{"formula": "AlGaAsSb", "sg": "R3m, No. 160", "case": "(112̄0) face, 8.5 Å film", "xc": "DFT (PBE)", "surface energy [J/m2]": 0.5}
{"formula": "MoW", "sg": "Cmmm, No. 65", "case": "(010) face, 6.7 Å film", "xc": "DFT (PBEsol)", "surface energy [J/m2]": 3.4}
{"formula": "InGa₂N₃", "sg": "P3̄m1, No. 164", "case": "(101̄0) face, 8.0 Å film", "xc": "DFT-LDA", "remark": "doubtful: it includes the strain energy of another functional's geometry", "surface energy [J/m2]": 2.4}
{"formula": "corundum-type Ti2O3", "sg": "R-3c", "case": "(0001) surface, 4.7 Å film", "xc": "PET-OMat-S (machine-learned potential)", "surface energy [J/m2]": 1.1}
{"formula": "CoFeMn", "sg": "P3m1, No. 156", "case": "(112̄0) face, 6.1 Å film", "xc": "DFT (PBEsol)", "remark": "doubtful", "surface energy [J/m2]": 3.0}
{"formula": "Al₃Ir", "sg": "C2/m, No. 12", "case": "(010) face, 4.4 Å film", "xc": "SevenNet-l3i5 (machine-learned potential)", "surface energy [J/m2]": 1.7}
{"formula": "CsGeBr₂Cl", "sg": "Cm, No. 8", "case": "(010) face, 8.0 Å film", "xc": "DFT (r2SCAN)", "surface energy [J/m2]": 0.1}
{"formula": "Mg₂Li", "sg": "P6₃/mmc, No. 194", "case": "(0001) face, 7.6 Å film", "xc": "r2SCAN+D3(BJ)", "remark": "doubtful: it includes the strain energy of another functional's geometry", "surface energy [J/m2]": 0.9}
{"formula": "Al3NPAs", "sg": "P3m1", "case": "(11-20) surface, 3.7 Å film", "xc": "DFT-LDA", "remark": "doubtful: it includes the strain energy of another functional's geometry", "surface energy [J/m2]": 0.4}
{"formula": "GeAs", "sg": "I4mm", "case": "(100) surface, 13.1 Å film", "xc": "WC", "remark": "doubtful: it includes the strain energy of another functional's geometry", "surface energy [J/m2]": 0.7}
{"formula": "Rb2ClBr", "sg": "P4/mmm", "case": "(110) surface, 8.7 Å film", "xc": "PW91", "remark": "doubtful: it includes the strain energy of another functional's geometry", "surface energy [J/m2]": 0.2}
{"formula": "w-boron nitride", "case": "(112̄0) face, 5.1 Å film", "xc": "DFT (PBE)", "surface energy [J/m2]": 2.1}